Crystal & System & Method & Remark & Result \\
\hline
N on O's site in amorphous In-Zn oxide (In:Zn = 1:2) & charge -1, as a nitride ion, with N bonded to Zn at 1.90 Å, Zn at 2.05 Å, In at 2.08 Å, In at 2.10 Å & r²SCAN & a learned potential made the glass & wavenumber of the highest harmonic normal mode of the defect in a frozen host 640 cm-1; net charge on that N (Bader partitioning) -1.47 e \\
unsupported (111) nanosheet comprising 8 cationic layers of orthorhombic Pca21-HfO2 & polarized along c, with OH⁻ and H⁺ bound to the positive and negative surfaces respectively, each at a coverage of 1 per 45 Å² & r2SCAN+rVV10 & not checked against measurements; sensitive to the arrangement of H; the k-mesh can miss a band edge & ionization energy I at the face with positive polarization charge 6.52 eV; ionization energy (IE) at the face with negative polarization charge 5.82 eV; electron affinity (EA) on the face with positive polarisation charge 2.26 eV; χ (P⁻ surface) 1.56 eV; calculated bandgap energy (counting any surface states) 4.3 eV \\
4H-SiC & Si vacancy, 4H polytype, charge -1, spin 3/2, on the hexagonal site of Si, about C3v symmetry, nucleus: Si with 4 C at 1.83 to 1.91 Å, 1.83 Å from the atom with the most spin, mean of 9 alike & r2SCAN on HSE06 geometries & the isotropic part lacks core polarization & ²⁹Si isotropic hyperfine coupling constant 8.72 MHz; axial spin-dipolar term b of the ²⁹Si A-tensor (A∥ = a_iso + 2b) -0.20 MHz \\
polar Pca2₁ phase of HfO2 with 6.25 cat.% Be and compensating vacancies on 3.12% of O sites & unstressed, disorder represented by a single Hf30Be2O62 quasirandom cell & r²SCAN & - & orientationally averaged static dielectric constant, clamped cell 21.7; static relative permittivity εr along the long axis a at constant strain 18.7; static dielectric constant along b at fixed strain 23.0; κ along the polar axis c (static, fixed strain) 23.3 \\
the reaction SiClCH3* → SiCH3* + Cl* on Cu(111) & - & harmonic transition-state theory on r2SCAN+rVV10//rev-vdW-DF2 & the same calculation in rev-vdW-DF2 missed its lab check on barriers & base-10 logarithm of the forward reaction rate constant in s⁻¹ at 200 °C 10.2; base-10 logarithm of the forward reaction rate constant in s⁻¹ at 300 °C 10.6; base-10 logarithm of the forward reaction rate constant in s⁻¹ at 400 °C 10.9; log10 kb (s⁻¹ per site, unit coverages) at 300 °C 8.4 \\
CH2CCHCH on Ru(10-15) & - & RPBE//rev-vdW-DF2 & the same calculation in rev-vdW-DF2 missed its lab check & formation energy relative to CH4(g) and H2(g) 4.46 eV \\
adatom of silicon on the Si-terminated (011) facet of NiSi in the MnP structure & bulk-terminated, minimum-surface-energy termination & PBEsol + transition-state theory with r2SCAN vibrations & the same calculation in r2SCAN missed its lab check on pure metals' adatoms & log10 of the defect diffusivity perpendicular to [100] in cm²/s at 300 °C -5.1 \\
4H-SiC/SiO2 heterostructure formed on the polar faces (model no. 3) & C atom (bonded to 4 Si at 1.90 to 1.96 Å; 1.9 Å from the defect's centre; 1.2 Å into the 4H-SiC from the interface at the Si face (0001) of 4H-SiC) at a Si dangling bond (backed by three C) (charge 0; spin moment 1 μB; 0.7 Å into the 4H-SiC from the interface at the Si face (0001) of 4H-SiC) in a stack & PBEsol ΔSCF on HSE06 geometries & atoms' shifts narrowly missed their lab check; one small model of the interface & ΔE_init(C 1s) relative to the mean binding energy inside defect-free 4H-SiC 0.45 eV; final-state contribution to the C 1s core-level shift relative to the mean line inside defect-free 4H-SiC -0.03 eV \\